[HSE06] CaF2-type UN2, C_N, substitution level 1/32: substitution energy = 3.95 eV
[r2SCAN] Sc2Zn3Al (P6_3/mmc), (10-10) face, 4.5 Å thick film: E_surf = 1.42 J/m2
[PBEsol] MgIn2 (P-62m), (10-10) surface, 9.7 Å film: E_surf = 0.62 J/m2
[r2SCAN+rVV10] Ru4FeIr4 (I4/mmm), (100) face, 8.0 Å thick film (remark: doubtful: it includes the strain energy of another functional's geometry): E_surf = 3.52 J/m2
[r2SCAN] TaNb2Ge6 (C222), (001) face, 20.2 Å thick film: density of states within about 0.2 eV of the Fermi energy = 0.522 states/eV per atom
[PBEsol0] Cd2HgS3 (P6_3mc), neutral S_Hg, 36-atom simulation cell: theoretical largest Eg near the Fermi energy = 1.929 eV, theoretical ε(lowest unoccupied) − ε(highest occupied) = 1.929 eV
[optB86b-vdW] MgGa2 (P6_3/mmc), (0001) face, 3.4 Å thick film: density of states within about 0.2 eV of the Fermi energy = 1.349 states/eV per atom
[r2SCAN] BaZrIr (P4/nmm), (100) face, 14.0 Å thick film: E_surf = 1.03 J/m2
[PBEsol] α-WO3 (P4/ncc), Lu_W, substitution level 1/8: theoretical largest Eg near the Fermi energy = 0.344 eV, theoretical ε(lowest unoccupied) − ε(highest occupied) = 0.000 eV; vs experiment: undoped WO3 (P21/c): band gap = 2.76 eV
[HSE06] Ti2ZnN (P6_3/mmc), (10-10) face, 12.9 Å thick film (remark: doubtful: it includes the strain energy of another functional's geometry): E_surf = 2.46 J/m2
[r2SCAN] α-FeSi2, Nb_Si, substitution level 1/16: unit cell dimension a = 2.684 Å, unit cell dimension c = 5.223 Å, average of the 5 shortest interatomic distances from the doping site = 2.560 Å, atomic volume change ΔΩ/Ω0 = 2.520 %
[r2SCAN] Ru2Rh9Pt (P4/mmm), neutral V_Rh (site 4 of 4), 48-atom host supercell, chemical potentials taken from the elemental phases: E_f = 1.84 eV
[MACE-MPA-0 (machine-learned potential)] PrAlGe (I41md): E_form = -0.69 eV per atom
[LDA] BaRhBiO6 (P312), (11-20) face, 5.4 Å thick film (remark: doubtful: it includes the strain energy of another functional's geometry): E_surf = 0.83 J/m2
[r2SCAN+rVV10] TaWMo2N4 (P-3m1), Ti substituting for Mo, 1 in 8: density of states within about 0.4 eV of the Fermi energy = 0.313 states/eV per atom
[r2SCAN] Fe7Al4Ge6 (Im-3m), Mn_Fe (6-fold site), substitution level 1/14 (remark: doubtful): unit cell dimension a = 7.730 Å, average of the 6 shortest interatomic distances from the doping site = 2.384 Å, atomic volume change ΔΩ/Ω0 = 1.367 %